Within LAK on r2SCAN geometries, an O atom (bonded to 3 In and 1 Zn; 3.35 Å from the defect) at interstitial H (charge +1; as a hydroxyl; nearest metals In at 2.5 Å, In at 2.6 Å, In at 2.9 Å, In at 3.2 Å and Zn at 3.2 Å) in amorphous indium zinc oxide with an atomic In:Zn ratio of 1:1 (remark: such values missed their lab check; a learned potential made the glass; includes a lasting rearrangement of the glass) is found to have a ¹⁷O QCC (C_Q) of 1.76 MHz.
Within r2SCAN + harmonic transition-state theory, interstitial boron (Bᵢ) diffusion in cubic trinickel aluminide (Ni₃Al) (Pm-3m) (remark: not checked against measurements; run without spin, though r2SCAN would give the crystal moments) is found to have a log10 diffusivity (m²/s, T = 100 °C) of -39.1, a log10 diffusivity (m²/s, T = 400 °C) of -24.1, a log10 diffusivity (m²/s, T = 800 °C) of -17.1, an Arrhenius activation energy E_a of diffusion at 400 °C of 2.51 eV and a log10 of the diffusion pre-exponential factor D_0 (m²/s) at 400 °C of -5.3.
Interstitial silicon in β-silicon nitride (total spin moment of 1 μB in the +1 charge state and 0 μB in the 0 charge state) was studied in HISS (remark: the spin is unsure; this method missed its lab check), where its E(1+/0) - E_VBM equals 4.15 eV and its E_CBM - E(1+/0) equals 2.48 eV.
Within transition-state theory on ωB97M-V//r2SCAN+rVV10, the reaction C5H9O2* + H* → tBuCOOH at a full inhibitor layer of pivalic acid (bound by tBuCOOH + OH* → C5H9O2* + H2O; 3.6 per nm²) on amorphous Al₂O₃ with 7.2 OH/nm² (A = 1.11 nm² per cell) (remark: r2SCAN+rVV10 missed its lab check on layers' densities and losses; one patch of a glass that a learned potential made; the loss may only thin the layer; the slab has a lower form) is found to have a log10 of net reaction events per site per second at 150 °C, disregarding competing reactions of -0.4, a log10 of net reaction events per site per second at 250 °C, disregarding competing reactions of 3.3, a log10 of net reaction events per site per second at 350 °C, disregarding competing reactions of 5.6 and a log10 of net reaction events per site per second at 450 °C, disregarding competing reactions of 6.9.
Be on Si's site in diamond cubic Si (Fd-3m) (charge -2, Td symmetry, local vibrational mode: the only one, 3-fold degenerate) was studied in HSE06 at r2SCAN's lattice, where its harmonic wavenumber for a supercell of 64 lattice sites with single-k-point sampling equals 611 cm^-1.
A C atom (in C2H4; bonded to 2 H and C, and to 2 Ru of the surface; one of 2 alike) of the adsorbed product of the step Et* → CH2=CH2* + H* (earlier: Et is adsorbed alone) on bare Ru(0001) (coverage 0.99 per nm²) was studied in RPBE ΔSCF on r2SCAN+rVV10 geometries (remark: the product may have lower forms), where its C 1s core-level binding energy (CLBE, Fermi-level reference, aligned to one measured peak) equals 284.34 eV.
Within ωB97M-V//ωB97X-D3(BJ), gaseous SO2(OH) (name: hydroxodioxosulfur) is found to have an energy of the relaxed cation relative to the cation at the neutral geometry of -1.37 eV and a ΔE_relax (anion, neutral geometry → anion geometry) of -0.86 eV.
Within r²SCAN, an O atom (bonded to 3 Ga; 2.81 Å from the defect) at interstitial H (charge -1; as H on metal; nearest metals Ga at 1.5 Å, Ga at 2.9 Å, Ga at 2.9 Å, Ga at 3.0 Å and Ga at 3.0 Å) in Ga₂O₃ with an amorphous structure (remark: such values missed their lab check; a learned potential made the glass; usually not the lowest form at this charge; includes a lasting rearrangement of the glass) is found to have a ¹⁷O QCC (C_Q) of 6.05 MHz and a quadrupolar asymmetry of 0.15.
A surface O atom (bonded to Si, and to Si of the adsorbate; 0.1 Å above the adsorbate-free surface's top heavy atom) beside the adsorbed product of the step O-H* + SiMe3(NMe2) → O-SiMe3* + HNMe2 on Si0.5Ge0.5(100), with OH on each dimer's Si and H on its Ge, on alternate sides of the row (coverage 0.82 per nm²) was studied in PBEsol ΔSCF on r2SCAN+rVV10 geometries (remark: its lab check passed, but had no case like this; one random arrangement of the alloy; the product may have lower forms), where its O 1s XPS binding energy referred to the vacuum level of the surface before adsorption and calibrated to a single measured peak equals 535.82 eV.
Within r2SCAN+rVV10, one Co atom on suspended single-layer 1H-WS₂ with a pair of neighbouring V_S in the upper face (relaxed adsorption geometry, approach from above) (remark: this method missed its lab check) is found to have a Δz from the sheet mid-plane (positive upward) of 1.73 angstrom.
Within PBE0-D3(BJ)//ωB97X-D3(BJ), gaseous AlH(AsH3) (name: (arsine)hydridoaluminium) (remark: not checked against measurements; the neutral has a lower form) is found to have an IP_vert of 7.33 eV, an adiabatic IP of 6.93 eV, a vertical electron affinity of 0.35 eV and an EA (adiabatic, to the rearranged anion) of 2.25 eV.
Within r²SCAN, a silicon interstitial defect in cubic carbon (C) (Fd-3m) (q = -1, spin S = 1/2) is found to have a minimum silicon–carbon separation r_min of 1.64 angstrom, a k_stretch(Si–C) for the nearest C of 37.2 eV/Å², a silicon–carbon separation for the 2nd through 4th closest neighboring carbon atoms of 1.74 angstrom, a radial force constant k_r between Si and each of the 2nd to 4th closest neighbouring C atoms of 26.3 eV/Å², a Si–C distance (5th nearest C atom) of 1.77 angstrom and a bond-stretching force constant k between Si and its 5th closest C atom of 17.4 eV/Å².